Simulation summary

1. La2YAlO6 (P3m1): SCAN heat of formation -3.4 eV/atom
2. trigonal HfTi2CN2 (P3m1, trigonal): PET-OMAD-S (machine-learned potential) heat of formation -1.6 eV/atom
3. trigonal Pb5HgSe5Te (P3m1, trigonal): LAK (remark: doubtful: it includes the strain energy of another functional's geometry) heat of formation -0.4 eV/atom
4. trigonal W2ZrN3 (tungsten zirconium nitride) (P3m1, trigonal): rVV10+SOC (remark: doubtful: it includes the strain energy of another functional's geometry) heat of formation -0.4 eV/atom
5. trigonal Hf2Sn2PtS10 (hafnium tin platinum sulfide) (P3m1, trigonal): rev-vdW-DF2 heat of formation -1.0 eV/atom
6. monoclinic Ti-W-Cu compound Ti2W3Cu (C2, monoclinic): DFT-LDA heat of formation 0.2 eV/atom
7. orthorhombic Ni-W compound NiW (Pmm2, orthorhombic): r²SCAN (remark: doubtful: it includes the strain energy of another functional's geometry) heat of formation 0.2 eV/atom
8. cubic Pr3InO (praseodymium indium oxide) (Pm-3m, cubic): MACE-MPA-0 (machine-learned potential) heat of formation -1.4 eV/atom
9. Hf3P2S3 (P-62m): SevenNet-l3i5 (machine-learned potential) heat of formation -1.1 eV/atom
10. hexagonal AlP (aluminum phosphide) (P-6m2, hexagonal): GGA-PBE heat of formation -0.2 eV/atom [experimental value: AlP (F-43m): formation enthalpy = -166.5 kJ/mol (single crystal, 298 K)]
11. HfCr3N4 (Pm-3m): MACE-MPA-0 (machine-learned potential) (remark: not the ground state) heat of formation -0.7 eV/atom
12. tetragonal Cd3BN3 (P4/mmm, tetragonal): PET-OMat-S (machine-learned potential) heat of formation 0.2 eV/atom